| Compound | Symmetry | System | Method | Remark | Result |
|---|---|---|---|---|---|
| NbPdGa | I4mm, tetragonal | (110) slab, 12.3 Å thin film | TM | doubtful: it includes the strain energy of another functional's geometry | E_surf 2.2 J/m2 |
| Pb4SnS4Se | Imm2, orthorhombic | (010) slab, 11.8 Å thin film | HISS+SOC | - | calculated smallest valence-to-conduction band gap at the same k-point 1.492 eV |